According to rev-vdW-DF2, the fragmentation Ta(CH3O)5(NH3)(a) → Ta(CH3O)5(a) + NH3(a) on (10-11)-oriented ε-TaN with nitrogen termination has a Ta–N distance in the transition state, breaking bond of 3.08 Å, a magnitude of the imaginary frequency at the transition state in the rigid-slab approximation of 95 1/cm, a Bader charge on the adsorbate in the transition state (net) of -0.60 e and a zero-point energy contribution to the forward activation barrier of -0.07 eV.